Simulation summary

Calculations on Ti$_8$C$_5$ (R$\bar{3}$m) with DFT (r2SCAN) yield an unscreened plasma frequency of 1.9 eV, a Fermi velocity v$_F$ (rms) of 0.24 ×10⁶ m/s, a total DOS at the Fermi level (both spins) of 0.30 per eV per atom, an electron-phonon coupling strength of 0.18, a transport EPC parameter of 0.18 and a median phonon energy weighted by α_tr²F(ω)/ω of 36 meV.